First-principles data

Crystal, Space group, Case, Functional, "Near-Fermi-level density of states (DOS, window half-width ≈ 0.2 eV) [states/eV per atom]"
V3Mo, Fm-3m, "(110) surface, 4.2 Å film", HISS, 1.238